First-principles data

SiO₂(101) (α-cristobalite, 4.9 single silanols/nm²), band of the bend of CH bonded to two C and Ru (the 2nd highest in wavenumber of 6 such; one mode per cell) at the reacting site after the step O-H* + RuCpEt(CO)2 → O-Ru(C5H5)(CO)2* + C2H6, 1.6 nm² surface cell
functional: GGA-PBEsol
remark: not checked against measurements; the product may have lower forms
infrared intensity I⊥ (per cell, field perpendicular to the surface plane): 0.0 km/mol